Simulation summary

When sulvanite-type copper vanadium telluride (temperature: 600, carriers: electrons, doping: 19) is calculated with phonons at Γ and the response to a field (r²SCAN+rVV10), the ε<sub>static</sub> as supplied to AMSET is 11.4 and the effective polar optical phonon energy is 13 meV.
When Bi<sub>2</sub>SnSe<sub>4</sub> in R-3m, rhombohedral is calculated with phonons at Γ and the response to a field (r²SCAN+rVV10), the ε<sub>static</sub> as supplied to AMSET is 103.0 and the effective polar optical phonon energy is 20 meV.
When ordered Sn<sub>0.25</sub>Ge<sub>0.5</sub>Si<sub>0.25</sub> in I-42d, tetragonal is calculated with phonons at Γ and the response to a field (r²SCAN), the ε<sub>static</sub> as supplied to AMSET is 16.5 and the effective polar optical phonon energy is 18 meV.
We ran phonons at Γ and the response to a field (r²SCAN+rVV10) on InSe<sub>3</sub> in P1, triclinic and found that its ε<sub>static</sub> as supplied to AMSET is 12.1 and its effective polar optical phonon energy is 13 meV.
When Be<sub>2</sub>SnSiAs<sub>4</sub> in I-4, tetragonal is calculated with phonons at Γ and the response to a field (r²SCAN), the ε<sub>static</sub> as supplied to AMSET is 12.1 and the effective polar optical phonon energy is 35 meV.
We ran phonons at Γ and the response to a field (r²SCAN+rVV10) on BaCuCl<sub>3</sub> in P2<sub>1</sub>/c, monoclinic and found that its ε<sub>static</sub> as supplied to AMSET is 8.5 and its effective polar optical phonon energy is 19 meV.
We ran phonons at Γ and the response to a field (r²SCAN+rVV10) on Cs<sub>2</sub>GeSe<sub>3</sub> in C2/m, monoclinic and found that its ε<sub>static</sub> as supplied to AMSET is 7.4 and its effective polar optical phonon energy is 12 meV.
We ran phonons at Γ and the response to a field (r²SCAN) on K2AuP in Cmcm and found that its ε<sub>static</sub> as supplied to AMSET is 12.0 and its effective polar optical phonon energy is 18 meV.
We ran phonons at Γ and the response to a field (r²SCAN+rVV10) on Tl2BiSbTe4 in P2/m (temperature: 900, carriers: holes, doping: 19) and found that its ε<sub>static</sub> as supplied to AMSET is 151.7 and its effective polar optical phonon energy is 14 meV.
When ordered In<sub>0.25</sub>Ga<sub>0.75</sub>Te in P6<sub>3</sub>mc, hexagonal is calculated with phonons at Γ and the response to a field (r²SCAN+rVV10), the ε<sub>static</sub> as supplied to AMSET is 10.4 and the effective polar optical phonon energy is 24 meV.
When ZnIn<sub>2</sub>SnP<sub>4</sub> in I-4, tetragonal (temperature: 600, bands: hse06, carriers: electrons, doping: 19) is calculated with phonons at Γ and the response to a field (r²SCAN+rVV10), the ε<sub>static</sub> as supplied to AMSET is 12.6 and the effective polar optical phonon energy is 41 meV.
When Sc2SeS2 in Immm is calculated with phonons at Γ and the response to a field (r²SCAN), the ε<sub>static</sub> as supplied to AMSET is 18.5 and the effective polar optical phonon energy is 43 meV.
When Ag<sub>2</sub>Ga<sub>2</sub>SeS<sub>3</sub> in C2, monoclinic is calculated with phonons at Γ and the response to a field (r²SCAN), the ε<sub>static</sub> as supplied to AMSET is 9.5 and the effective polar optical phonon energy is 32 meV.
We ran phonons at Γ and the response to a field (r²SCAN) on Ag<sub>2</sub>CdSiSeS<sub>3</sub> in Cm, monoclinic and found that its ε<sub>static</sub> as supplied to AMSET is 9.3 and its effective polar optical phonon energy is 27 meV.
When SrGa<sub>2</sub>N<sub>2</sub> in R-3m, rhombohedral is calculated with phonons at Γ and the response to a field (r²SCAN), the ε<sub>static</sub> as supplied to AMSET is 16.7 and the effective polar optical phonon energy is 67 meV.
We ran phonons at Γ and the response to a field (r²SCAN) on La3GaO6 in Cmc21 and found that its ε<sub>static</sub> as supplied to AMSET is 17.3 and its effective polar optical phonon energy is 59 meV.
When CaGeTe<sub>2</sub> in Pm, monoclinic is calculated with phonons at Γ and the response to a field (r²SCAN), the ε<sub>static</sub> as supplied to AMSET is 23.1 and the effective polar optical phonon energy is 20 meV.
When KBaSb in P-62m is calculated with phonons at Γ and the response to a field (r²SCAN+rVV10), the ε<sub>static</sub> as supplied to AMSET is 19.4 and the effective polar optical phonon energy is 13 meV.
We ran phonons at Γ and the response to a field (r²SCAN+U) on ilmenite-type CuVO<sub>3</sub> in R-3, rhombohedral (temperature: 900, bands: hse06, carriers: holes, doping: 19) and found that its ε<sub>static</sub> as supplied to AMSET is 30.0 and its effective polar optical phonon energy is 53 meV.
We ran phonons at Γ and the response to a field (r²SCAN+rVV10) on InGeSe<sub>3</sub> in P-31m, trigonal and found that its ε<sub>static</sub> as supplied to AMSET is 13.8 and its effective polar optical phonon energy is 22 meV.
When AgZnGaSe3 in C2221 (temperature: 900, bands: hse06, carriers: electrons, doping: 19) is calculated with phonons at Γ and the response to a field (r²SCAN), the ε<sub>static</sub> as supplied to AMSET is 10.3 and the effective polar optical phonon energy is 28 meV.
When Zr<sub>3</sub>Ni<sub>3</sub>Sb<sub>4</sub> in I-43d, cubic is calculated with phonons at Γ and the response to a field (r²SCAN), the ε<sub>static</sub> as supplied to AMSET is 45.9 and the effective polar optical phonon energy is 23 meV.
We ran phonons at Γ and the response to a field (r²SCAN) on Rb<sub>2</sub>Sn<sub>2</sub>O<sub>3</sub> in R-3m, rhombohedral and found that its ε<sub>static</sub> as supplied to AMSET is 9.0 and its effective polar optical phonon energy is 34 meV.
We ran phonons at Γ and the response to a field (r²SCAN+rVV10) on HgZnSeS in R3m, rhombohedral and found that its ε<sub>static</sub> as supplied to AMSET is 14.1 and its effective polar optical phonon energy is 22 meV.